Simulation summary

Formula	Space group	System	Functional	Remark	Result
cubic tantalum	Im-3m	Co diffusion by exchange with a vacancy, occupying the Ta lattice site, associated with a missing Ta atom	optB86b-vdW on r2SCAN geometries	the same calculation in r2SCAN missed its lab check on differences between solutes	diffusion activation energy at the equilibrium vacancy concentration 4.31 eV; activation energy of diffusion at a fixed vacancy concentration 1.13 eV
Al3Sc	Pm-3m	Co migration by the vacancy mechanism, on Al's site, paired with a vacancy of Al, rich limits set by the pure elements or spontaneous vacancies, ignoring other compounds	PBEsol on r2SCAN geometries	the same calculation in r2SCAN missed its lab check; diffusion in real samples may be far faster	activation energy for diffusion including vacancy formation in the aluminum-rich limit 3.15 eV; activation energy for diffusion including vacancy formation in the scandium-rich limit 2.52 eV
hexagonal AlTa2C	P6_3/mmc	Cu diffusion by exchange with a vacancy, occupying the Al lattice site, associated with a missing Al atom	PBEsol on r2SCAN geometries	the same calculation in r2SCAN missed its lab check; diffusion in real samples may be far faster	activation energy for diffusion including the vacancy formation energy relative to bulk aluminum 3.82 eV
HfN	Fm-3m	W migration by the vacancy mechanism, on Hf's site, paired with a vacancy of Hf, rich limits set by the pure elements or spontaneous vacancies, ignoring other compounds	r²SCAN	this method missed its lab check; diffusion in real samples may be far faster	activation energy for diffusion including vacancy formation in the hafnium-rich limit 4.96 eV; activation energy for diffusion including vacancy formation in the nitrogen-rich limit 4.07 eV
Ta2N	P-31m	Mo migration by the vacancy mechanism, on Ta's site, paired with a vacancy of Ta, rich limits set by the pure elements or spontaneous vacancies, ignoring other compounds	RPBE on r2SCAN geometries	the same calculation in r2SCAN missed its lab check; diffusion in real samples may be far faster	activation energy for diffusion including vacancy formation in the tantalum-rich limit 5.45 eV; activation energy for diffusion including vacancy formation in the nitrogen-rich limit 4.28 eV
Mo	Im-3m	Nb migration by the vacancy mechanism, on Mo's site, paired with a vacancy of Mo	PBEsol on r2SCAN geometries	the same calculation in r2SCAN missed its lab check on differences between solutes	diffusion activation energy at the equilibrium vacancy concentration 4.25 eV; activation energy of diffusion at a fixed vacancy concentration 1.27 eV
TaSi2	P6222	Ge migration by the vacancy mechanism, on Si's site, paired with a vacancy of Si, rich limits set by the pure elements or spontaneous vacancies, ignoring other compounds	PBEsol on r2SCAN geometries	the same calculation in r2SCAN missed its lab check; diffusion in real samples may be far faster	activation energy for diffusion including vacancy formation in the tantalum-rich limit 2.13 eV; activation energy for diffusion including vacancy formation in the silicon-rich limit 3.01 eV
cubic nickel monoaluminide	Pm-3m	Ge diffusion by exchange with a vacancy, substitutional on the Ni site, paired with a Ni vacancy, chemical potentials limited by the elemental phases or spontaneous vacancy formation, competing compounds neglected	optB86b-vdW on r2SCAN geometries	the same calculation in r2SCAN missed its lab check; an upper bound; diffusion in real samples may be far faster	activation energy for diffusion including vacancy formation in the nickel-rich limit 3.47 eV; activation energy for diffusion including vacancy formation in the aluminum-rich limit 2.41 eV